PBEsol+D3(BJ) run on ordered In₀.₂₅Al₀.₇₅P₀.₇₅As₀.₂₅ (Cm), (010) slab, 9.9 Å thick film finished: VBM depth below vacuum = 5.51 eV
mBEEF run on LaAuGa₅ (P4/mmm) finished: DOS within ~0.4 eV of E_F = 0.388 states/eV per atom
DFT-PBEsol run on Hf₄ZnN₃ (P6₃/mmc), Mg-for-Zn substitution (Mg_Zn), site fraction 1/6 finished: DOS within ~0.4 eV of E_F = 0.356 states/eV per atom
r2SCAN+D3(BJ) run on Ca2AsH (P4/nmm), (100) surface, 8.7 Å film finished: electron affinity (EA) = 1.40 eV
DFT (r2SCAN) run on Cs₄Fe₂O₅ (C2/c), Zn-for-Fe substitution (Zn_Fe), site fraction 1/8 (remark: not the ground state) finished: substitution energy E_sub = 0.86 eV
MACE-MPA-0 (machine-learned potential) run on Ti₂W₂C₃ (C2/m) finished: atomic volume = 11.4 A^3/atom
HISS run on YZr₅Zn₆ (Immm), (001) slab, 7.1 Å thick film finished: calculated bandgap energy = 0.00 eV
WC run on ordered Mg₀.₂Cd₀.₈S₀.₆Te₀.₄ (I4̄m2) finished: calculated min. direct gap = 0.768 eV
PBEsol+SOC run on NiVO₄ (C2/c), (110) slab, 4.5 Å thick film finished: maximum local spin moment = 0.619 μ_B, largest orbital moment magnitude on any atom = 0.052 μ_B
PET-OMat-S (machine-learned potential) run on MnFe₂Ge (I4/mmm) finished: bulk modulus = 237 GPa
r2SCAN+D3(BJ) run on HfZr2Se2Te4 (Cm) finished: atomic volume = 29.2 A^3/atom
DFT-PBEsol run on Ag₅Cu₃ (P4mm), Zn-for-Cu substitution (Zn_Cu) (site 1 of 3), site fraction 1/12 finished: DOS within ~0.4 eV of E_F = 0.284 states/eV per atom
hybrid DFT (HSE06) run on Sr₆Sb₃O₂ (I4/mmm), (101) slab, 4.9 Å thick film (remark: doubtful: it includes the strain energy of another functional's geometry) finished: surface energy per unit area = 0.52 J m⁻²
DFT (LDA) run on Ti₃InS₆ (P3̄m1) finished: DOS within ~0.4 eV of E_F = 0.403 states/eV per atom
DFT-PBEsol run on Ti6O7 (C2/m), N substituting for O (site 3 of 4), 1 in 14 finished: substitution energy E_sub = 2.71 eV
hybrid DFT (HSE06) run on chalcopyrite CuGaS2 (I-42d), Ti substituting for Ga, 10% Ti finished: lattice parameter along the a axis = 5.359 Å, c lattice constant = 10.62 Å, average of the 4 shortest interatomic distances from the doping site = 2.359 Å, atomic volume change ΔΩ/Ω_0 = 0.590 %
DFT-PBEsol run on LiMnF₄ (P2₁/c), (010) slab, 11.6 Å thick film finished: VBM depth below vacuum = 6.61 eV
DFT-PBEsol run on YScCSe (R3m), (112̄0) slab, 7.1 Å thick film finished: VBM depth below vacuum = 3.65 eV
DFT (r2SCAN) run on β-MoSi2 (P6222), Gd substituting for Mo, 1 in 9 (remark: doubtful) finished: net spin magnetisation per cell = 7.603 μ_B, maximum local spin moment = 6.831 μ_B
DFT-PBEsol run on Ba₃La₃YO₉ (R3) finished: enthalpy of formation = -3.17 eV per atom
PET-OMAD-S (machine-learned potential) run on Pb12S10TeSe (C2/m) finished: bulk modulus = 51 GPa
hybrid DFT (HSE06) run on KCN₆O₂ (P1̄) finished: calculated bandgap energy = 4.43 eV
SCAN+rVV10 run on CuRe₂Co₃Si₃ (Amm2) (remark: doubtful: it includes the strain energy of another functional's geometry) finished: enthalpy of formation = -0.17 eV per atom
MACE-MPA-0 (machine-learned potential) run on ordered Sn₀.₂₅Ge₀.₇₅Se₀.₂₅Te₀.₇₅ (Pm), neutral Se-on-Te antisite (Se_Te) (site 1 of 3), 32 atoms per supercell, pure elements as reference finished: formation energy E_f = -0.08 eV